With r²SCAN, we obtain for PdBaSi₂ (Cmcm) a reflectance (450 nm) of 35 %, a reflectance (550 nm) of 40 %, a reflectance (633 nm) of 48 % and a reflectance (650 nm) of 49 %.
Calculations on ZrPd3In2 (P-3m1) with r²SCAN yield a reflectance (450 nm) of 42 %, a reflectance (550 nm) of 44 %, a reflectance (633 nm) of 52 % and a reflectance (650 nm) of 51 %.
With r²SCAN, we obtain for In₄IrY (Cmcm) a reflectance (450 nm) of 58 %, a reflectance (550 nm) of 58 %, a reflectance (633 nm) of 58 % and a reflectance (650 nm) of 58 %.
Calculations on Ho3InN (Pm-3m) with r²SCAN yield a reflectance (450 nm) of 48 %, a reflectance (550 nm) of 56 %, a reflectance (633 nm) of 56 % and a reflectance (650 nm) of 56 %.
Calculations on ScY₃CSb₂ (Immm) with r²SCAN yield a reflectance (450 nm) of 39 %, a reflectance (550 nm) of 32 %, a reflectance (633 nm) of 29 % and a reflectance (650 nm) of 29 %.
With r2SCAN+rVV10, we obtain for ScY₆Te₈ (Fm3̄m) a reflectance (450 nm) of 24 %, a reflectance (550 nm) of 16 %, a reflectance (633 nm) of 13 % and a reflectance (650 nm) of 14 %.
Calculations on AuSn2P (R-3m) with r²SCAN yield a reflectance (450 nm) of 76 %, a reflectance (550 nm) of 72 %, a reflectance (633 nm) of 75 % and a reflectance (650 nm) of 75 %.
With r²SCAN, we obtain for GaCu₃Sr₄ (Pmm2) a reflectance (450 nm) of 44 %, a reflectance (550 nm) of 59 %, a reflectance (633 nm) of 59 % and a reflectance (650 nm) of 60 %.
With r²SCAN, we obtain for Pd3Sn2Ge (P21/m) a reflectance (450 nm) of 59 %, a reflectance (550 nm) of 65 %, a reflectance (633 nm) of 65 % and a reflectance (650 nm) of 65 %.
Calculations on Ca2Au3Al4Si (P-4m2) with r²SCAN yield a reflectance (450 nm) of 51 %, a reflectance (550 nm) of 54 %, a reflectance (633 nm) of 60 % and a reflectance (650 nm) of 59 %.
With r²SCAN, we obtain for Ga₅Pd₂Ca (Immm) a reflectance (450 nm) of 63 %, a reflectance (550 nm) of 69 %, a reflectance (633 nm) of 69 % and a reflectance (650 nm) of 69 %.
With r²SCAN, we obtain for BiCuHf₂ (P2₁/m) a reflectance (450 nm) of 44 %, a reflectance (550 nm) of 44 %, a reflectance (633 nm) of 46 % and a reflectance (650 nm) of 45 %.
With r²SCAN, we obtain for Y2IrAs (Amm2) a reflectance (450 nm) of 49 %, a reflectance (550 nm) of 50 %, a reflectance (633 nm) of 42 % and a reflectance (650 nm) of 40 %.
With r²SCAN, we obtain for Mo₅Ge₃ (I4/mcm) a reflectance (450 nm) of 56 %, a reflectance (550 nm) of 56 %, a reflectance (633 nm) of 56 % and a reflectance (650 nm) of 56 %.
Calculations on Ni₂TiSr (P4/mmm) with r²SCAN yield a reflectance (450 nm) of 40 %, a reflectance (550 nm) of 53 %, a reflectance (633 nm) of 59 % and a reflectance (650 nm) of 60 %.
Calculations on InZnHfMg (Pmmm) with r²SCAN yield a reflectance (450 nm) of 51 %, a reflectance (550 nm) of 52 %, a reflectance (633 nm) of 53 % and a reflectance (650 nm) of 54 %.
With r²SCAN, we obtain for AlIn₂Ag₄Sr (R3̄m) a reflectance (450 nm) of 68 %, a reflectance (550 nm) of 65 %, a reflectance (633 nm) of 68 % and a reflectance (650 nm) of 69 %.
With r²SCAN, we obtain for Zn₄Y₃Si₄ (Immm) a reflectance (450 nm) of 48 %, a reflectance (550 nm) of 50 %, a reflectance (633 nm) of 53 % and a reflectance (650 nm) of 54 %.
Calculations on LaNiRhGaSn (P4/nmm) with r²SCAN yield a reflectance (450 nm) of 45 %, a reflectance (550 nm) of 53 %, a reflectance (633 nm) of 57 % and a reflectance (650 nm) of 57 %.
Calculations on Bi₂Eu₄O (I4/mmm) with r2SCAN+rVV10 yield a reflectance (450 nm) of 36 %, a reflectance (550 nm) of 32 %, a reflectance (633 nm) of 30 % and a reflectance (650 nm) of 30 %.
With r²SCAN, we obtain for Y2Ni3Al (P63/mmc) a reflectance (450 nm) of 55 %, a reflectance (550 nm) of 59 %, a reflectance (633 nm) of 63 % and a reflectance (650 nm) of 62 %.
Calculations on Ba2PtZn6Al (R-3m) with r²SCAN yield a reflectance (450 nm) of 54 %, a reflectance (550 nm) of 60 %, a reflectance (633 nm) of 60 % and a reflectance (650 nm) of 60 %.
With r²SCAN, we obtain for SnRu₂Sc (Fm3̄m) a reflectance (450 nm) of 38 %, a reflectance (550 nm) of 52 %, a reflectance (633 nm) of 48 % and a reflectance (650 nm) of 47 %.
With r2SCAN+rVV10, we obtain for Ta₂TiSe₆ (C2/m) a reflectance (450 nm) of 20 %, a reflectance (550 nm) of 31 %, a reflectance (633 nm) of 44 % and a reflectance (650 nm) of 46 %.
With r²SCAN, we obtain for Al₂Pt₂Ni₂MnTi (P4̄m2) a reflectance (450 nm) of 47 %, a reflectance (550 nm) of 51 %, a reflectance (633 nm) of 48 % and a reflectance (650 nm) of 47 %.
Calculations on Pt₃Hf₂Sc (Pmmn) with r²SCAN yield a reflectance (450 nm) of 30 %, a reflectance (550 nm) of 45 %, a reflectance (633 nm) of 51 % and a reflectance (650 nm) of 51 %.
With r²SCAN, we obtain for CuZr₃ (Imm2) a reflectance (450 nm) of 58 %, a reflectance (550 nm) of 55 %, a reflectance (633 nm) of 58 % and a reflectance (650 nm) of 59 %.
With r²SCAN, we obtain for ordered ScCu₂Ga₁.₅Al₀.₅ (P4̄m2) a reflectance (450 nm) of 42 %, a reflectance (550 nm) of 47 %, a reflectance (633 nm) of 53 % and a reflectance (650 nm) of 55 %.
With r²SCAN, we obtain for V6CrCo (Pm-3) a reflectance (450 nm) of 63 %, a reflectance (550 nm) of 66 %, a reflectance (633 nm) of 69 % and a reflectance (650 nm) of 69 %.
Calculations on Cr₂LuSi₂ (I4/mmm) with r²SCAN yield a reflectance (450 nm) of 40 %, a reflectance (550 nm) of 49 %, a reflectance (633 nm) of 56 % and a reflectance (650 nm) of 55 %.
Calculations on Al₄GaMo (Cmc2₁) with r²SCAN yield a reflectance (450 nm) of 59 %, a reflectance (550 nm) of 54 %, a reflectance (633 nm) of 55 % and a reflectance (650 nm) of 56 %.
With r²SCAN, we obtain for GaNi₈As₂ (C2/m) a reflectance (450 nm) of 49 %, a reflectance (550 nm) of 57 %, a reflectance (633 nm) of 59 % and a reflectance (650 nm) of 59 %.